First-principles data

Q: What does r²SCAN give for a silicon-for-gallium substitution (Si$_\text{Ga}$) in GaGeInTe$_3$ in No. 156 (sublattice concentration 1/4)?
A: The unit cell dimension a is 4.279 Å, the c-axis lattice parameter is 10.32 Å, the average bond length at the dopant site (6 nearest neighbors) is 2.932 Å and the volume change per atom is -0.221 %.

Q: What does r²SCAN give for an iron-for-silicon substitution (Fe$_\text{Si}$) (site 1 of 2) in y-O$_7$Si$_2$Y$_2$ (sublattice concentration 1/8)?
A: The net magnetic moment of the simulation cell (spin only) is 4 Bohr magnetons and the largest atomic spin magnetic moment is 2.958 Bohr magnetons.

Task: estimate the r²SCAN result for a palladium-for-platinum substitution (Pd$_\text{Pt}$) (site 3 of 3) in Co$_3$Pt$_5$ in No. 123 (10% Pd-doped).
Answer: DOS within ~0.4 eV of E$_F$ 0.783 states/eV per atom, spin polarization near the Fermi level -54.08 %, net magnetic moment of the simulation cell (spin only) 16.12 Bohr magnetons and largest atomic spin magnetic moment 2.246 Bohr magnetons

Q: What does r²SCAN give for the (10$\bar{1}$0) surface of CrIr$_5$ in No. 189 (slab thickness = 8.1 Å)?
A: The DOS within ~0.2 eV of E$_F$ is 1.050 states/eV per atom, the spin polarization near the Fermi level is 18.49 % and the largest atomic spin magnetic moment is 2.469 Bohr magnetons.

Q: What does r²SCAN give for Ti substituting for Sc in ScTaCr4 in F-43m (1 in 4)?
A: The unit cell dimension a is 6.933 Å, the average bond length at the dopant site (16 nearest neighbors) is 2.891 Å and the volume change per atom is -1.136 %.

Q: What does r²SCAN give for Ir$_3$RhV$_6$ in No. 38?
A: The ρ is 12.00 g cm⁻³, the mean nearest-neighbour (NN) spacing is 2.532 Å, the unit cell dimension a is 4.144 Å, the length of lattice vector b is 4.152 Å, the c-axis lattice parameter is 15.85 Å and the average distance from Rh to its 4 nearest neighbors is 2.532 Å.

Task: estimate the HSE06 result for a neutral Mo vacancy in Mo2P3 in P-6m2 (35-atom cell).
Answer: DOS within ~0.4 eV of E$_F$ 0.221 states/eV per atom

Q: What does rVV10+SOC give for BaBePH in P3m1?
A: The enthalpy of formation is -0.72 eV/atom.

Task: estimate the PBEsol result for the (110) surface of ordered In$_{0.5}$Al$_{0.5}$Bi in No. 122 (slab thickness = 4.6 Å).
Answer: IP 4.55 eV

Task: estimate the r²SCAN result for Ge$_6$Nb$_2$Ti in No. 21.
Answer: unit cell dimension a 4.948 Å, length of lattice vector b 8.595 Å, c-axis lattice parameter 6.779 Å, ρ 7.712 g cm⁻³, mean nearest-neighbour (NN) spacing 2.662 Å and minimum nearest-neighbour distance 2.652 Å

Q: What does PBEsol give for Ru substituting for Co (4-fold site) in YCo2P2 in P4/nmm (1 in 16)?
A: The DOS within ~0.4 eV of E$_F$ is 0.504 states/eV per atom, the spin polarization near the Fermi level is 4.01 % and the largest atomic spin magnetic moment is 0.386 Bohr magnetons.

Task: estimate the SevenNet-l3i5 (machine-learned potential) result for a neutral Sc-on-Al antisite in Sc2InAlN4 in P4/mmm (32-atom cell, from the pure elements).
Answer: formation energy E$_f$ -1.99 eV